First-principles data

r2SCAN+rVV10 predicts that a Mg interstitial defect (Mgᵢ) in B1 lead sulphide has a Bader charge on Mg for defect charge state q = +2 of 1.66 e.

r²SCAN gives a Mg substitutional on Bi (Mg_{Bi}) in ferroelectric SBT a Bader charge on Mg for defect charge state q = +1 of 1.77 e and a Bader charge on Mg for defect charge state q = -1 of 1.77 e.